At the r²SCAN+rVV10 level, monoclinic (P21/c) Hf0.5Zr0.5O2 with Ga on 3.12% of the cation sites and Ta on 3.12% of the cation sites (stress-free, one quasi-random Hf15Zr15GaTaO64 cell) (remark: not checked against measurements) shows a mean optical dielectric constant of 4.75. According to HSE06, the polar Pca2₁ phase of Hf0.5Zr0.5O2 with 3.12 cat.% Mg and 3.12 cat.% W (stress-free, one quasi-random Hf15Zr15MgWO64 cell) (remark: not checked against measurements) has a mean optical dielectric constant of 4.57. At the r2SCAN level, ZrO2, tetragonal, S.G. P42/nmc, cation sites 12.5% Y and 12.5% Nb (stress-free, one quasi-random Zr24Y4Nb4O64 cell) (remark: not checked against measurements) shows a mean optical dielectric constant of 5.04. At the LDA level, ZrO2, tetragonal, S.G. P42/nmc, cation sites 6.25% La and 6.25% Ta (clamped to the polar phase's (001) plane at +2% biaxial strain, in its own lowest orientation, one quasi-random Zr28La2Ta2O64 cell) (remark: not checked against measurements; the tetragonal cell is distorted, and is tetragonal only on average) shows a mean optical dielectric constant of 5.45. According to PBEsol, tetragonal (P42/nmc) Hf0.5Zr0.5O2:Zn with Zn at a cation-site fraction of 6.25% and compensating V_O at an O-site fraction of 3.12% (stress-free, one quasi-random Hf15Zr15Zn2O62 cell) (remark: not checked against measurements) has a mean optical dielectric constant of 5.27. At the HSE06 level, tetragonal (P42/nmc) Hf0.5Zr0.5O2 with Sc on 12.5% of the cation sites and Nb on 12.5% of the cation sites (stress-free, one quasi-random Hf12Zr12Sc4Nb4O64 cell) (remark: not checked against measurements; the tetragonal cell is distorted, and is tetragonal only on average) shows a mean optical dielectric constant of 4.64. According to LDA, Hf0.5Zr0.5O2 with the monoclinic P21/c structure and dual cation substitution by Lu (12.5%) and Nb (12.5%) (stress-free, one quasi-random Hf12Zr12Lu4Nb4O64 cell) (remark: not checked against measurements) has a mean optical dielectric constant of 5.32. At the LDA level, HfO2, tetragonal, S.G. P42/nmc, 6.25% of cation sites occupied by Si (clamped to the polar phase's (001) plane at +3% biaxial strain, in its own lowest orientation, one quasi-random Hf30Si2O64 cell) (remark: not checked against measurements; the tetragonal cell is distorted, and is tetragonal only on average) shows a mean optical dielectric constant of 4.91.